Simulation summary

At the harmonic transition-state theory on optB88-vdW//rev-vdW-DF2 level, the reaction CH2C(CH2)O* → CH2C(CH)O* + H* on Ru(10-15) (remark: the same calculation in rev-vdW-DF2 missed its lab check on barriers) shows a base-10 logarithm of the forward reaction rate constant in s⁻¹ at 200 °C of 6.5, a base-10 logarithm of the forward reaction rate constant in s⁻¹ at 300 °C of 7.6, a base-10 logarithm of the forward reaction rate constant in s⁻¹ at 400 °C of 8.4 and a log10 of the reverse rate coefficient in s⁻¹ per surface site at 300 °C, for unit coverages of the reacting species of 5.9.